formula, space group, system, method, remark, result
SnPtS3Te, P3m1, +1.6% axial strain along [11-20] at fixed cross-section, r2SCAN+rVV10, -, DOS within ~0.2 eV of EF 0.212 states/eV per atom; strain energy 2.046 meV/atom; uniaxial stress (tension positive) 2.056 GPa
V2GaB, P63/mmc, -, DFT-r2SCAN, -, DOS within ~0.2 eV of EF 0.343 states/eV per atom
D1a WNi4, -, -, TPSS, -, DOS within ~0.2 eV of EF 0.932 states/eV per atom
Ti4O5, I4/m, under biaxial strain of +1% in the (001) plane, HSE12s, -, DOS within ~0.2 eV of EF 0.213 states/eV per atom; strain energy 2.989 meV/atom; direction-averaged in-plane stress σip (positive for tension) 4.850 GPa
C54 TiSi2, -, shear strain of +0.75% between the [100] and [001] directions, BLYP, -, DOS within ~0.2 eV of EF 0.394 states/eV per atom; strain energy 0.247 meV/atom; τ_shear 0.686 GPa
SnZrSe3Te, Pm, -, MS-B86bl, -, DOS within ~0.2 eV of EF 0.166 states/eV per atom
KNi2S2, I4/mmm, -, MS-PBEl, -, DOS within ~0.2 eV of EF 1.127 states/eV per atom
CaMnO2, P4/mmm, -, DFT-r2SCAN, not the ground state, DOS within ~0.2 eV of EF 0.186 states/eV per atom; mean Fermi velocity ⟨vF⟩ 5.357 10⁵ m/s; spin polarization near the Fermi level 12.91 %; maximum local spin moment 3.519 μ_B
IrPb, P63/mmc, -, DFT-PBEsol, -, DOS within ~0.2 eV of EF 0.489 states/eV per atom; mean Fermi velocity ⟨vF⟩ 6.164 10⁵ m/s; G_VRH 49.64 GPa; aggregate Young's modulus Y (VRH) 133.9 GPa; elastic tensor component C11 175.7 GPa; elastic tensor component C12 117.5 GPa
BaAu2Ge, P63/mmc, on the lattice of BaNi2Ge, DFT-PBEsol, -, DOS within ~0.2 eV of EF 0.411 states/eV per atom
rock-salt GaTe, Fm-3m, -, v2-sregTM, -, DOS within ~0.2 eV of EF 0.416 states/eV per atom; mean Fermi velocity ⟨vF⟩ 10.87 10⁵ m/s
ErB2C, Pmma, -, DFT-HSE06, -, DOS within ~0.2 eV of EF 0.197 states/eV per atom; spin polarization near the Fermi level -2.16 %; maximum local spin moment 2.982 μ_B
La2Li3AlGa4, P-4m2, -, DFT-r2SCAN, -, DOS within ~0.2 eV of EF 0.545 states/eV per atom
FeAl4, I4/m, -, OFR2, -, DOS within ~0.2 eV of EF 0.486 states/eV per atom
BaScCoO6, P312, same cell size and shape as BaScIrO6, BEEF-vdW, -, DOS within ~0.2 eV of EF 0.689 states/eV per atom; spin polarization near the Fermi level -99.99 %; maximum local spin moment 1.437 μ_B
Mg2Ni3As, R-3m, -, r2SCAN+rVV10, -, DOS within ~0.2 eV of EF 0.506 states/eV per atom